Simulation summary

Q: What does r2SCAN give for Ti_Si substitutional defect at a 90° Shockley partial with C core in SiC in F-43m, No. 216 (Burgers vector 1/6⟨112⟩, line along ⟨110⟩, glide plane (111), core structure: glide set, with the double-period reconstruction, one defect per 12.3 Å of line) (remark: this method missed its lab check in Si)?
A: The dislocation binding energy for a Fermi level 0.52 eV above the valence band maximum, positive if attractive is 0.83 eV and the dislocation binding energy for a Fermi level 1.72 eV above the valence band maximum, positive if attractive is 0.84 eV.

Task: estimate the HSE06 on r²SCAN geometries result for a vacant Zn site at the Zn-core 30° Shockley partial dislocation in ZnSe in F-43m, No. 216 (Burgers vector 1/6⟨112⟩, line along ⟨110⟩, glide plane (111), core structure: glide set, unreconstructed, one defect per 16.0 Å of line) (remark: the same calculation in r2SCAN missed its lab check in Si; includes the potential of a charged line, which depends on the cell).
Answer: dislocation binding energy for a Fermi level 0.62 eV above the valence band maximum, positive if attractive 1.82 eV and dislocation binding energy for a Fermi level 2 eV above the valence band maximum, positive if attractive 1.82 eV

Task: estimate the HSE06 on r²SCAN geometries result for substitutional Fe on the Ge site at the 90° Shockley partial dislocation in Ge in Fd-3m, No. 227 (Burgers vector 1/6⟨112⟩, line along ⟨110⟩, glide plane (111), core structure: glide set, with the double-period reconstruction, one defect per 16.1 Å of line) (remark: the same calculation in r2SCAN missed its lab check in Si; an electronic state is unsure).
Answer: binding energy to the dislocation in charge state -1 (positive = attractive) 0.77 eV

Q: What does HSE06 on r²SCAN geometries give for zinc on the gallium sublattice at the Ga-core 30° Shockley partial dislocation in GaP in F-43m, No. 216 (Burgers vector 1/6⟨112⟩, line along ⟨110⟩, glide plane (111), core structure: glide set, with its core atoms paired along the line, one defect per 15.4 Å of line) (remark: the same calculation in r2SCAN missed its lab check in Si; includes the potential of a charged line, which depends on the cell)?
A: The binding energy to the dislocation in charge state -1 (positive = attractive) is 0.00 eV.